Calculated properties

Task: estimate the r2SCAN result for Mo2FeCoIrPt3 (P4mm, #99).
Answer: cell volume per atom 14 Å³/atom

Q: What does r2SCAN give for Ti2TaC (P2_1/m, #11)?
A: The cell volume per atom is 14 Å³/atom.

Task: estimate the r2SCANh result for NaCd2AuS4 (Cmmm, #65).
Answer: cell volume per atom 21 Å³/atom

Task: estimate the r2SCAN result for Nd2CuAlO6 (P2_1/c, #14).
Answer: cell volume per atom 11 Å³/atom

Q: What does r2SCAN give for InRhVO6 (P-1)?
A: The cell volume per atom is 12 Å³/atom.

Q: What does r2SCAN give for InAlSn (P3, #143)?
A: The cell volume per atom is 27 Å³/atom.

Q: What does r2SCAN give for MgGa2C2 (P3, #143)?
A: The cell volume per atom is 15 Å³/atom.

Task: estimate the r2SCAN result for La2MnCd2P4 (P63/mmc).
Answer: cell volume per atom 24 Å³/atom